At the r2SCAN+rVV10 level, the band of the Si-O stretch of OH bonded to Si (mixed with the bend of OH bonded to Si; motion of the slab's own bonds; the lower in wavenumber of 2 such; one mode per cell) at the reacting site before the step O-MoOCl3* + H2S → O-MoOCl2(SH)* + HCl (earlier: MoOCl4 binds at O-H and loses Cl as HCl) on SiO2(101) (α-cristobalite, 4.9 single silanols/nm²) (1.6 nm² per periodic cell) shows a mean length of the stretching bonds of 1.633 Å and a Cartesian force constant between the bond's two atoms (along the bond) of 25.4 eV/Å².